Simulation summary

According to DFT (r2SCAN), Hg₂MgTe₃ (I-4m2) has a volume of 34.9 A^3/atom. According to vdW-DF-C09, the (11-20) surface of CoNiSi4 (R-3m) (3.8 Å film) (remark: doubtful: it includes the strain energy of another functional's geometry) has a specific surface energy of 1.92 J/m2. At the DFT-LDA level, Mo₃NbTaTi (Cmm2) shows a unit-cell edge length a of 3.168 Å, a cell parameter along the b axis of 4.533 Å, a unit-cell edge length c of 13.13 Å, a mass density of 10.74 g/cm³, an average distance from each atom to its closest neighbor of 2.686 Å and a minimum interatomic distance of 2.645 Å. According to HSE03, the (001) surface plane of periclase (MgO) (6.3 Å film) has a calculated Eg^dir of 4.598 eV. Experiment gives bulk MgO (rock-salt, Fm-3m) a band gap of 7.8 eV (approximate).